{"compound": "CsKP2", "space_group": "P212121", "method": "r2SCAN+rVV10", "B0 [GPa]": 22}
{"compound": "Li2CuF6", "space_group": "P42/mnm", "method": "r2SCAN meta-GGA", "B0 [GPa]": 53}